Computed values

silicon dioxide (SiO2) (space group P6322), +1.5% biaxial strain in (11-20), no Poisson relaxation by r2SCAN (remark: doubtful) => hole mass (harmonic mean over directions) 1.752 m_e
Mg2CdZn5O8 (space group Cm) by MACE-MPA-0 (machine-learned potential) => lowest optical phonon at the zone centre (negative if imaginary) 53.90 cm⁻¹
Ca12GdAl14 (space group C2/m) by PBE+U => formation energy -0.26 eV per atom
ordered Ge0.5Si0.5O2 (space group P-421m), in the unit cell of SnSiO4 by HSE06@PBE => computed band gap 2.51 eV
HfVNb2Si8 (space group Imm2) by PBE => density of states within about 0.4 eV of the Fermi level 0.445 states/eV per atom
ordered Ge0.5Si0.5S2 (space group I-4) by MACE-MPA-0 (machine-learned potential) => formation energy -0.48 eV per atom
titania (TiO2) (space group P6222) by PBEsol => computed band gap 3.39 eV [expt.: TiO2 (anatase, I41/amd): band gap 3.25 eV]
InGa2Al3N6 (space group P3m1), biaxially strained by -2.4% in the (11-20) plane by PBEsol => volume 11.2 Å³ per atom
VMoS5 (space group I4mm) by revTPSS (remark: doubtful: it includes the strain energy of another functional's geometry) => formation energy -0.13 eV per atom
ScSi2NbO8 (space group I-4m2) by MACE-MPA-0+D3(BJ) (machine-learned potential) => volume 10.7 Å³ per atom
PtNi7Ge7Si (space group Cm) by r2SCAN => formation energy -0.31 eV per atom
VSi5C6 (space group P-4m2) by PET-OMAD-S (machine-learned potential) => elastic constant C44 127.7 GPa
MgZnAsI (space group P3m1) by revPBE+D3(BJ) => computed smallest direct gap 0.638 eV
AuP2SbSe6 (space group C2) by PBE+D3(BJ) => volume 24.8 Å³ per atom
PtPd2 (space group Cmcm) by LDA (VWN) => computed band gap 0.00 eV
FePdNi6 (space group P4/mmm), biaxially strained by +1.5% in the (001) plane by PBEsol => mean in-plane stress, positive in tension 3.553 GPa
ordered W0.5Mo0.5Se0.5Te1.5, two-dimensional (2D) nanosheet by PBEsol => computed band gap 1.27 eV
BaSrZrNbO6 (space group F-43m) by PBEsol => formation energy -3.14 eV per atom
Na3Hg (space group Fm-3m) by r2SCAN => density of states within about 0.2 eV of the Fermi level 0.420 states/eV per atom, mean Fermi velocity 8.115 10⁵ m/s
Ga3PSb2 (space group I-4m2), in the unit cell of Ga3AsSb2 by PBEsol => elastic constant C44 41.99 GPa
SnWO5 (space group I4mm), pressurized to 4 GPa by MACE-MPA-0 (machine-learned potential) => volume 18.6 Å³ per atom
ordered Cd0.5Hg0.25Zn0.25S (space group P3m1), ordered, space group P3m1, 30% unlike pairs by GLLB-SC => mean electron effective mass 0.14 electron masses
BaMgTe2O7 (space group Ama2), -3% uniaxial deformation along [100] by PBE => energy relative to the unstrained cell 7.802 meV/atom, uniaxial stress, positive in tension -5.599 GPa
Al3P2As (space group I-4m2) by PBE => formation energy -0.58 eV per atom